DFT results

one-layer CuSbP2S6 sheet adopting the CuInP2S6 structure, coherent switching, fixed cell by r2SCAN (remark: not checked against measurements) => switching barrier 207.67 meV per 10-atom cell